Within rev-vdW-DF2, the reaction Ir(acac)(CO)2* + O* → Ir(acac)(CO)* + CO2* on Ir(111) (acac: acetylacetonate) (remark: the saddle is only one stage's, and another may be higher; DFT didn't follow the whole path) is found to have a Ir-C distance in the transition state (breaking bond) of 2.10 Å, a C-O distance in the transition state (forming bond) of 1.78 Å, a magnitude of the transition state's imaginary frequency (rigid slab) of 337 cm-1, a net Bader charge on the adsorbate in the transition state of -0.67 e and a zero-point correction to the forward barrier of -0.05 eV.